Calculated properties

monoclinic HfO2 (P21/c), Nb on Hf's site next to interstitial H, charge +1, spin 1/2, about C1 symmetry, nucleus: Nb with 7 O at 2.05 to 2.20 Å and 1 H at 2.33 Å, part of the defect and with the most spin | r2SCAN on HSE06 geometries (remark: transition-metal guests' couplings missed their lab check; the orbital term is left out, and may be large; in a test radical the isotropic part was over 25% off the all-electron value) | axial ⁹³Nb hyperfine coupling b (A∥ = a + 2b): -91.4 MHz